Computed values

When the gas-phase protolysis Pt(MeCp)(CH3)(OH)2 + H2O → Pt(MeCp)(OH)3 + CH4 is calculated with transition-state theory with Eckart tunneling on PBE0-D3(BJ)//ωB97X-D3(BJ) (remark: the same calculation in ωB97M-V missed its lab check on rates), the common logarithm of the high-pressure limiting rate coefficient in cm³ molecule⁻¹ s⁻¹ at 100 °C is -40.6, the common logarithm of the high-pressure limiting rate coefficient in cm³ molecule⁻¹ s⁻¹ at 200 °C is -35.1, the common logarithm of the high-pressure limiting rate coefficient in cm³ molecule⁻¹ s⁻¹ at 300 °C is -31.4 and the common logarithm of the high-pressure limiting rate coefficient in cm³ molecule⁻¹ s⁻¹ at 400 °C is -28.7.